Simulation summary

Ge1 N6 Sr7 in No. 60; r²SCAN; nearest neighbours (Ge–N) 1.91 Å; nearest neighbours (Sr–N) 2.48 Å
In2Bi in P63/mmc; r2SCAN+rVV10; permittivity at 633 nm (ε1) -22; permittivity at 633 nm (ε2) 33